Simulation summary

optB88-vdW//rev-vdW-DF2 gives CH3CHCH surface species on an WSi2(112) slab (tetragonal, Si-terminated) (remark: the same calculation in rev-vdW-DF2 missed its lab check) a formation energy (against CH4(g) and H2(g)) of 2.02 eV.
RPBE//rev-vdW-DF2 gives Ti(CH3CH(CH3)O)2 adsorbed on N/Ti-terminated TiN(100) (remark: the same calculation in rev-vdW-DF2 missed its lab check) a formation energy (against Ti(s), CH4(g), H2O(g) and H2(g)) of 3.57 eV.
r2SCAN+rVV10//rev-vdW-DF2 gives Ir(cyclo[C(CHCH3)CHCHCHCH])(CO)2/Ir(111) (remark: the same calculation in rev-vdW-DF2 missed its lab check) a formation energy (against Ir(s), CH4(g), H2O(g) and H2(g)) of 8.42 eV.
r2SCAN+rVV10//rev-vdW-DF2 gives Mo(CO)5 adsorbed on Mo(321) (remark: the same calculation in rev-vdW-DF2 missed its lab check) a formation energy (against Mo(s), CH4(g), H2O(g) and H2(g)) of 5.31 eV.